First-principles data

| crystal | symmetry | system | method | remark | result | expt. |
|---|---|---|---|---|---|---|
| La2RuCo3 | P63/mmc, hexagonal | (10-10) facet, t_film = 13.3 Å | PBEsol | - | average nearest-neighbor distance ⟨d_NN⟩ 2.594 angstrom; slab thickness d between the centres of the outermost atoms 12.40 angstrom; closest atom–atom distance 2.339 angstrom | - |
| B3 magnesium selenide | - | substitutional rhenium on the magnesium site, 1 in every 27 substituted | r2SCAN | - | total magnetization of the cell 0.997 μB; maximum atom-resolved spin moment 0.618 μB | - |
| ordered Mg0.5Hg0.5Se | Pna21, orthorhombic | substitutional gold on the magnesium site, 1 in every 8 substituted | r2SCAN | - | cell length a 7.456 angstrom; unit cell dimension b 8.485 angstrom; unit-cell edge length c 7.027 angstrom; average bond length at the dopant site (4 nearest neighbors) 2.604 angstrom; relative change in mean atomic volume -0.291 % | - |
| BaLa2Pt | R-3m, rhombohedral | (11-20) facet, t_film = 4.2 Å | optB88-vdW | - | electron work function 1.68 eV | - |
| Ca2AsH | P4/nmm, tetragonal | (100) facet, t_film = 8.7 Å | r2SCAN+rVV10 | - | surface energy γ 0.79 J/m^2 | - |
| CrPtNi3 | C2/m, monoclinic | (010) facet, t_film = 5.4 Å | r2SCAN | - | electron work function 4.86 eV | - |
| La5YO9 | P31m, trigonal | - | evGW0@r2SCAN | - | calculated largest spacing between adjacent energy levels near the Fermi level 5.731 eV; calculated energy separation between the highest filled and lowest empty states 5.731 eV | - |
| NbPtAu | Cmcm, orthorhombic | (010) facet, t_film = 14.9 Å | r2SCAN | - | electron work function 5.28 eV | - |
| Ba2CuAg3O4 | C2/m, monoclinic | - | MS2 | - | calculated VBM–CBM gap 1.89 eV | - |
| NbRu2RhAl2 | P4mm, tetragonal | (110) facet, t_film = 4.3 Å | GAM | - | electron work function 4.42 eV | - |
| RbKZnGe | Amm2, orthorhombic | - | r2SCAN0 | - | calculated VBM–CBM gap 1.46 eV | - |
| Pu2Ni2In | P4/mbm, tetragonal | (100) facet, t_film = 7.1 Å | PBEsol | not the ground state | electron work function 3.04 eV | - |
| SrMg6Au4 | P-6m2, hexagonal | neutral interstitial oxygen atom, relative to the pure elements, supercell of 33 atoms | r2SCAN+D3(BJ) | - | formation enthalpy -3.47 eV | - |
| Ti4Ru | R-3m, rhombohedral | (11-20) facet, t_film = 6.6 Å | vdW-DF-cx | - | near-Fermi-level density of states (DOS, window half-width ≈ 0.2 eV) 1.574 states/eV per atom | - |
| Nb5Mo4Ru | P4/mmm, tetragonal | - | GAM | - | near-Fermi-level density of states (DOS, window half-width ≈ 0.2 eV) 0.572 states/eV per atom | - |
| aluminium | P4132, cubic | (001) facet, t_film = 6.9 Å | CHGNet 0.3.0 (machine-learned potential) | - | surface energy γ 0.51 J/m^2 | Al (Fm-3m): mean surface energy 1.14 J/m² (in ultra high vacuum or helium) |
| Nb2TiC3 | C2/m, monoclinic | (010) facet, t_film = 14.0 Å | SCAN+rVV10 | doubtful: it includes the strain energy of another functional's geometry | surface energy γ 3.68 J/m^2 | - |
| 2H-germanium | - | substitutional chlorine impurity, 1 in every 36 substituted | r2SCAN | - | cell length a 3.987 angstrom; unit-cell edge length c 6.728 angstrom; average bond length at the dopant site (4 nearest neighbors) 2.776 angstrom; relative change in mean atomic volume 1.536 % | - |
| TiNi5Si | P4/mmm, tetragonal | neutral antisite nickel on the titanium sublattice, 28-atom simulation cell | r2SCAN | - | near-Fermi-level density of states (DOS, window half-width ≈ 0.4 eV) 0.424 states/eV per atom; near-E_F spin polarization -25.09 %; total magnetization of the cell 2.142 μB; maximum atom-resolved spin moment 1.043 μB | - |
| HfTiPdCu | P4mm | - | PET-OMat-S (machine-learned potential) | - | formation enthalpy -0.39 eV/atom | - |
| Ni3Si | Pm-3m | Be substituting for Si, 1 in 8 | HISS | - | near-Fermi-level density of states (DOS, window half-width ≈ 0.4 eV) 0.496 states/eV per atom | - |
| Pt2Ag3 | - | (110)-oriented film, around 9 Å thick, {210} surface in the parent cubic setting | HSE06 | - | calculated VBM–CBM gap 0.00 eV | - |
| Ni2AgIn2 | P3m1 | (11-20) surface, 6.4 Å film | LDA | - | near-Fermi-level density of states (DOS, window half-width ≈ 0.2 eV) 0.607 states/eV per atom | - |
| CuAl2-type Ta2Ni | - | - | SevenNet-l3i5 (machine-learned potential) | - | formation enthalpy -0.25 eV/atom | - |